r2SCAN+rVV10 gives AcAgS₂ (P-42₁m) a NN Ag–S separation of 2.65 Å and a NN Ac–S separation of 2.94 Å.
DFT-r2SCAN gives Sc3MgCo2 (P4/mmm) a number of 3d electrons per scandium atom in filled states of 2.0, a DOS-weighted average of E − E_F over occupied Sc 3d states of -1.59 eV, a number of 3d electrons per cobalt atom in filled states of 7.9 and a DOS-weighted average of E − E_F over occupied Co 3d states of -1.91 eV.
DFT-r2SCAN predicts that Ti₃Te (P2₁/m) has a net spin moment of 0.00 μ_B/atom.
r2SCAN+rVV10 predicts that K₃NpSe₄ (P2/c) has a Se 4p-band center vs. VBM (occupied states) of -1.33 eV.